First-principles data

When Cr6RuIr5 (Immm) is calculated with DFT (r2SCAN), the theoretical band gap with spin-orbit coupling is 0.00 eV. We ran hybrid DFT (HSE06) on CsCoMnCl6 (C2) and found that its theoretical band gap is 1.7 eV. We ran r2SCAN+rVV10 shifted to the HSE06 gap on BaSb2F12 (barium hexafluoroantimonate) (P-1) and found that its refractive index at long wavelengths is 1.49, its electronic permittivity is 2.23, its refractive index at 589 nm is 1.50, its birefringence at long wavelengths is 0.014, its birefringence at 589 nm is 0.014 and its Abbe number is 87. We ran DFT (r2SCAN) on CuCrSnSe4 (Imma) and found that its quadrupole coupling size (Cr) is 1.69 MHz, its highest NQR line (Cr) is 0.854 MHz, its field gradient Vzz (Sn) is -1.94 ×10²¹ V/m² and its field gradient's asymmetry (Sn) is 0.13. When Rb2CuCrS4 (Fddd) is calculated with hybrid DFT (HSE06), the theoretical least direct gap is 1.45 eV. When Ti8Sn (I4/mmm) is calculated with DFT (r2SCAN), the formation energy is -0.1 eV/atom. We ran DFT (r2SCAN) on ScRh2Sb (I4/mmm) and found that its theoretical band gap is 0.0 eV. When La3InSn4 (Fmm2) is calculated with DFT (r2SCAN), the mean Bader charge (La) is 1.37 e, the mean Bader charge (In) is -0.48 e and the mean Bader charge (Sn) is -0.91 e.